DFT results

Compound, Case, Functional, Remark, "O 1s core ionization energy (relative to the vacuum level of the surface with no adsorbate, calibrated using one experimental peak) [eV]", Binding energy offset of the oxygen 1s photoemission peak from the substrate's own peak [eV], Initial-state contribution to the substrate-referenced oxygen 1s binding-energy shift [eV], ΔBE_final(O 1s) vs. substrate peak [eV]
a-HfO2 (6.7 F/nm²), "O atom (bonded to H and C, and to Hf of the surface; donating an H bond to F) of intact adsorbed EtOH, coverage 0.84 per nm²", r²SCAN ΔSCF on r²SCAN+rVV10 geometries, "its lab check passed, but had no case like this; one small patch, and a learned potential made the glass; the surface is metastable, as it has a lower form; a bond of the surface opens", 539.25, 3.62, 1.98, 1.64